Calculated properties

Formula & Case & Theory & Remark & O K-edge σ_abs at peak 1 of 4 [Mb] & Peak absorption cross section at the oxygen K edge (2nd peak out of 4) [Mb] & Oxygen K-edge X-ray absorption cross section at peak 3 of 4 [Mb] & Maximum cross-section of the 4th of 4 peaks in the O K-edge absorption spectrum [Mb] \\
\hline
amorphous InGaZnO4 (a-InGaZnO4) & O atom (neighbours Ga at 1.91 Å (which has 4 O), Zn at 2.02 Å (4 O), In at 2.04 Å (5 O), In at 2.41 Å (6 O)), pristine, quenched model 3, 1 eV broadening, energies calibrated against the measured ZnO peak & r²SCAN with half a core hole & not checked against measurements; a learned potential made the glass & 0.89 & 0.79 & 0.99 & 1.10 \\